Task: estimate the DFT-PBEsol result for spinel-type Fe2AlO4.
Answer: electronic density of states near the Fermi level (within about 0.4 eV) 0.456 states/eV per atom, near-EF spin polarization -65.14 % and largest local spin magnetic moment μ_spin 3.822 Bohr magnetons

Task: estimate the SCAN result for HfZrTa2O8 (space group Pm).
Answer: electronic density of states near the Fermi level (within about 0.4 eV) 0.402 states/eV per atom

Task: estimate the vdW-DF-cx result for Sn3V2S2Se8 (space group P3m1).
Answer: electronic density of states near the Fermi level (within about 0.4 eV) 0.418 states/eV per atom, near-EF spin polarization 72.30 % and largest local spin magnetic moment μ_spin 1.446 Bohr magnetons

Q: What does DFT (LDA) give for Mg2SnSiN4 (space group I-4) (-0.75% uniaxial strain along [100])?
A: The mean atomic volume is 12 A^3/atom.